First-principles data

When IrNiO4(001) surface (P2/c, No. 13) (7.5 Å thick film) is calculated with HSE, the maximum atom-resolved spin moment is 1.614 Bohr magnetons.
When Sr2Ag2NiO2Se2(100) surface (I4/mmm, No. 139) (5.9 Å thick film) is calculated with HSE, the maximum atom-resolved spin moment is 1.716 Bohr magnetons.
When Cs3CrF6 (Fm-3m) is calculated with r2SCAN+rVV10, the maximum atom-resolved spin moment is 2.544 Bohr magnetons.
We ran HISS on Rb2ReBr6 (Fm-3m) (remark: not the ground state) and found that its maximum atom-resolved spin moment is 2.354 Bohr magnetons.
When CaMn2NAs (Cmcm, No. 63) is calculated with BEEF-vdW, the maximum atom-resolved spin moment is 3.150 Bohr magnetons.
When CsVP2S7 (C2) is calculated with r2SCAN+D3(BJ), the maximum atom-resolved spin moment is 1.807 Bohr magnetons.
When TiTaO4 (P21/c) is calculated with r²SCAN, the maximum atom-resolved spin moment is 0.694 Bohr magnetons, the D(E) averaged from about 0.4 eV below to about 0.4 eV above E_F is 0.231 states/eV per atom and the spin polarization ratio near the Fermi energy is 78.10 %.
When CrGaB2O6 (R-3) is calculated with r²SCAN, the maximum atom-resolved spin moment is 2.881 Bohr magnetons.